First-principles data

According to LAK on r2SCAN geometries, an O atom (bonded to 3 In at 2.04 to 2.08 Å) in a-InGaZnO4 (cooling rate 270 K/ps) (defect-free quenched configuration #2) (remark: such values missed their lab check; a learned potential made the glass) has a quadrupole coupling C_Q of ¹⁷O of 4.12 MHz. At the HSE06 on r2SCAN geometries level, an O atom (bonded to 1 In, 2 Ga and 1 Zn; 3.42 Å from the defect) at an O vacancy holding two H (charge 0; as two H on metals; the missing O was bonded to 2 In and 1 Ga; nearest metals In at 1.8 Å, Ga at 2.1 Å, In at 2.4 Å, Ga at 3.1 Å and Zn at 3.4 Å) in amorphous In-Ga-Zn-O (In:Ga:Zn = 3:1:2) (remark: such values missed their lab check; a learned potential made the glass; includes a lasting rearrangement of the glass) shows a quadrupole coupling C_Q of ¹⁷O of 3.54 MHz. According to r2SCAN, an O atom (bonded to 1 In and 3 Zn; 2.96 Å from the defect) at interstitial H (charge -1; as a hydroxyl; nearest metals Ga at 2.4 Å, Zn at 2.5 Å, Zn at 2.5 Å, In at 2.6 Å and Ga at 2.8 Å) in amorphous In-Ga-Zn-O (In:Ga:Zn = 1:2:1) (remark: such values missed their lab check; a learned potential made the glass; metals trap two of the electrons, and in HSE06 such forms are almost never as stable as charge +1) has a quadrupole coupling C_Q of ¹⁷O of 1.03 MHz and a field-gradient asymmetry η of 0.63. According to r2SCAN, an O atom (bonded to 1 In and 3 Zn; 3.38 Å from the defect) at interstitial H (charge -1; as a hydroxyl; nearest metals Zn at 2.2 Å, Zn at 2.4 Å, Zn at 2.4 Å, Ga at 2.6 Å and In at 2.9 Å) in amorphous In-Ga-Zn oxide (In:Ga:Zn = 1:1:4) (remark: such values missed their lab check; a learned potential made the glass; it may ionize in a larger cell; metals trap two of the electrons, and in HSE06 such forms are almost never as stable as charge +1; the sign means little, as η is near 1) has a quadrupole coupling C_Q of ¹⁷O of 2.95 MHz and a field-gradient asymmetry η of 0.96.